DFT results

When In4Ga3O9(AsO4) [R-3] is calculated with G₀W₀@r2SCAN, the one-shot GW band gap is 3.91 eV.
When Na2InGaGe4N8 [P1] is calculated with G₀W₀@r2SCAN, the one-shot GW band gap is 3.13 eV.
When Ga2O3 [R-3m] is calculated with G₀W₀@r2SCAN, the one-shot GW band gap is 4.90 eV. In the lab, Ga2O3 (C2/m) shows a band gap of 4.8 eV.
When Cr1 O11 Ti4 [P2₁/m] is calculated with G₀W₀@r2SCAN, the one-shot GW band gap is 2.43 eV.
When Cr1 O15 Re2 Ta2 [C2] is calculated with G₀W₀@r2SCAN, the one-shot GW band gap is 2.80 eV.
When tribarium tungstate [Fm3̄m] is calculated with G₀W₀@r2SCAN, the one-shot GW band gap is 4.50 eV.
When CaAlGeN3 [Cc] is calculated with G₀W₀@r2SCAN, the one-shot GW band gap is 4.23 eV.
We ran G₀W₀@r2SCAN on PtBr2F2 [Cmmm] and found that its one-shot GW band gap is 1.93 eV.